Simulation summary

Ni3Si (trinickel silicide) (space group Pm-3m), Cr diffusion via vacancies, on the Ni sublattice, in a pair with one Ni vacancy / optB86b-vdW on r²SCAN geometries (remark: not checked against measurements) / binding energy of the solute–vacancy pair (positive values mean binding): 0.00 eV
ZrSi (zirconium monosilicide) (space group Cmcm), Si-rich by 0.2 at.% / r²SCAN + transition-state theory with r²SCAN vibrations (remark: this method missed its lab check on diffusion in compounds; a lower path may exist) / D_0 for net transport of whole formula units (not tracer), ∥ b: 0.1 cm²/s
H interstitial in amorphous In-Hf-Zn-O (In:Hf:Zn = 3:1:2), averaged over samples / HSE06 (relaxed in HSE06) + transition-state theory with r²SCAN prefactors (remark: a learned potential made the glass; the activation energy is too high, to judge by measurements on In-Ga-Zn oxides) / activation energy of diffusion for the defect in the +1 charge state, 100–400 °C: 1.26 eV
GeS2 in the amorphous state, reaction S-S + HBr → S-Br + H-S of one molecule with one S-S bond, at one 2.06 Å bond picked for a low transition state, with the attacked S bonded to 1 S and 1 Ge, and the leaving S to 2 S at an angle of 107° to the bond / rev-vdW-DF2 on r²SCAN+rVV10 geometries (remark: not checked against measurements; a learned potential made the glass) / encounter complex energy relative to the infinitely separated molecule and glass: -0.38 eV